atom of iodine bound to the silicon-terminated (111) face of CoSi2 already covered with 5.4 cobalt atoms per square nanometer, 1.12 nm² surface supercell; rev-vdW-DF2; shortest I-Co distance (adsorbate I, surface Co) 2.69 angstrom